Calculated properties

According to DFT (r2SCAN), monoclinic VMoH (010) (Cm) (t_film = 4.7 Å) (remark: doubtful: it includes the strain energy of another functional's geometry) has a surface energy per unit area of 2.79 J/m2.
According to DFT (PBEsol), the (110) surface of zinc-blende GaN (F-43m) (7.9 Å film) has a surface energy per unit area of 1.96 J/m2.
At the PET-MAD-S 1.6 (machine-learned potential) level, monoclinic SnGe2Te3 (010) (Cm) (t_film = 4.2 Å) shows a surface energy per unit area of 0.20 J/m2.
At the DFT (LDA) level, orthorhombic magnesium silicon nitride (100) (Pna21) (t_film = 8.0 Å) (remark: doubtful: it includes the strain energy of another functional's geometry) shows a surface energy per unit area of 2.09 J/m2.
At the PET-OMat-S (machine-learned potential) level, monoclinic PtNiGeSi (010) (P21/m) (t_film = 3.6 Å) shows a surface energy per unit area of 1.03 J/m2.
At the PET-OMat-S (machine-learned potential) level, δ-dinickel silicide (010) (t_film = 7.4 Å) shows a surface energy per unit area of 2.01 J/m2.
At the DFT (PBE) level, hexagonal AlV (11-20) (P-6m2) (t_film = 5.5 Å) (remark: doubtful: it includes the strain energy of another functional's geometry) shows a surface energy per unit area of 1.89 J/m2.
According to PET-OMat-S+D3(BJ) (machine-learned potential), orthorhombic ScNbSi2 (010) (Pmn21) (t_film = 6.9 Å) has a surface energy per unit area of 2.15 J/m2.
At the DFT (PBE) level, monoclinic hafnia (010) (P21/c) (t_film = 7.8 Å) (remark: doubtful: it includes the strain energy of another functional's geometry) shows a surface energy per unit area of 2.58 J/m2.
At the revPBE level, tetragonal hafnium orthosilicate (110) (I41/amd) (t_film = 4.7 Å) (remark: doubtful: it includes the strain energy of another functional's geometry) shows a surface energy per unit area of 1.10 J/m2.
According to DFT (PBE), monoclinic Ga3AlP2As2 (010) (Cm) (t_film = 9.9 Å) has a surface energy per unit area of 0.67 J/m2.
At the DFT (PBEsol) level, hexagonal Hg3Li (0001) (P63/mmc) (t_film = 7.2 Å) (remark: doubtful: it includes the strain energy of another functional's geometry) shows a surface energy per unit area of 0.59 J/m2.